| compound | system | method | remark | net spin on all the Pt atoms [electrons] | net spin on all the Si atoms [electrons] | net spin on all the Sn atoms [electrons] |
|---|---|---|---|---|---|---|
| c-Si | substitutional Pt adjacent to substitutional Sn (Pt_Si–Sn_Si), charge -1, spin 1/2, about C1 symmetry | HSE06 | sensitive to the k-mesh | 0.23 | 0.76 | 0.01 |